With PBEsol, we obtain for Co1 Pt1 Si2 in P2_1, #4 a mean distance between the platinum site and the 13 closest atoms of 2.684 Å.
With LDA, we obtain for Pt2GeSi in P21 a mean distance between the platinum site and the 13 closest atoms of 2.944 Å.